First-principles data

tetragonal AlPd3Sc4 (P4/mmm, no. 123) by r2SCAN => colour CIELAB (L*) 74, colour CIELAB (a*) -1, colour CIELAB (b*) 14, colour CIELAB (C*) 14
tetragonal In12YLa3 (P4/mmm, no. 123) by r2SCAN => colour CIELAB (L*) 89, colour CIELAB (a*) -2, colour CIELAB (b*) 4, colour CIELAB (C*) 4